Simulation summary

Co₄RuGa₅ (space group P4/mmm) by r2SCAN meta-GGA -> cobalt 3d occupation number per atom 8.0, centroid of the occupied Co 3d PDOS (EF = 0) -1.95 eV, ruthenium 4d occupation number per atom 7.5, centroid of the occupied Ru 4d PDOS (EF = 0) -2.29 eV, gallium 4s occupation number per atom 1.0, centroid of the occupied Ga 4s PDOS (EF = 0) -7.83 eV
K2Cu3CoF12 (space group P-1) by r2SCAN+U -> fluorine 2p occupation number per atom 5.7, fluorine 2p band centre (filled states only, valence band top at zero) -3.00 eV